{"formula": "amorphous SiO2 on amorphous InGaZnO4", "case": "In atom (bonded to 6 O at 2.03 to 2.37 Å; 3.2 Å from the defect's centre; 1.8 Å into the amorphous InGaZnO4 from the interface) at a Ga vacancy with added H (charge -2; 3.0 Å into the amorphous InGaZnO4 from the interface) in a stack", "xc": "HSE06 ΔSCF", "remark": "atoms' shifts narrowly missed their lab check; one small model of the interface; includes a wider rearrangement of the stack", "core-level In 3d binding-energy shift (relative to the same atom without the defect) [eV]": -0.15}
{"formula": "amorphous In-Ga-Zn oxide (In:Ga:Zn = 5:1:6)", "case": "In atom (neighbours O at 2.04, 2.14, 2.15 and 2.23 Å; H at 1.81 Å; nearest metal Zn at 3.10 Å; 1.81 Å from the defect) at an O vacancy holding one H (charge -1; as H on metal; the missing O was bonded to 3 In and 1 Ga; nearest metals In at 2.2 Å, In at 2.6 Å, Ga at 2.7 Å, In at 2.8 Å and In at 3.3 Å)", "xc": "HSE06 ΔSCF on r2SCAN geometries", "remark": "not checked against measurements; a learned potential made the glass; it may ionize in a larger cell; metals trap two of the electrons, and in HSE06 such forms are almost never as stable as charge +1; without the cell's charged background, about 0.2 eV higher per unit of positive charge", "core-level In 3d binding-energy shift (relative to its element's mean in the defect-free film) [eV]": -0.22}